| formula | theory | remark | result |
|---|---|---|---|
| Pb on InAlAs2(001) | r2SCAN with HSE06 band edges | this method failed a lab check: a barrier's change between two contacts on one III–V crystal; this method failed a lab check: a barrier's change between two nitrides or other such compounds on Si or Ge | electron barrier 0.70 eV; hole barrier 0.66 eV |
| monolayer Bi2Se3 on NiAl(110) | r2SCAN+rVV10 with HSE06 band edges | the sheet didn't stay whole; this method failed a lab check: a barrier's change between two contacts, against spectra | electron barrier -0.896 eV |